Computed values

| Compound | Symmetry | System | Functional | Adsorption energy of whole H2 in r2SCAN [eV] |
|---|---|---|---|---|
| calcium gallium nitride (CaGaN) | P4/nmm, #129 | (110) surface | r2SCAN meta-GGA | -0.07 |
| RhCu6 intermetallic | R-3m, #166 | (0001) surface | r2SCAN meta-GGA | -0.37 |
| indium aluminum selenide (InAlSe3) | P6_1, #169 | (11-20) surface | r2SCAN meta-GGA | -0.09 |
| zinc beryllium sulfide (ZnBe2S3) | Fdd2, #43 | (010) surface | r2SCAN meta-GGA | -0.08 |
| Pr2ZnBi4 | P-4m2 | (001) surface | r2SCAN meta-GGA | -0.10 |
| CrB-type strontium monosilicide | - | (010) surface | r2SCAN meta-GGA | -0.07 |
| bismuth cadmium selenide (Bi4CdSe7) | P-3m1, #164 | (0001) surface | r2SCAN meta-GGA | -0.05 |
| zirconium copper silicide (Zr3Cu4Si2) | P-62m, #189 | (11-21) surface | r2SCAN meta-GGA | -0.46 |
| Sc11Co4In9 intermetallic | Cmmm, #65 | (110) surface | r2SCAN meta-GGA | -0.29 |
| Sc16O15 | R-3m | (10-14) surface | r2SCAN meta-GGA | -0.13 |
| ScZr3N | Pm-3m | (100) surface | r2SCAN meta-GGA | -0.55 |
| yttrium pentaphosphide | P2_1/m, #11 | (10-1) surface | r2SCAN meta-GGA | -0.22 |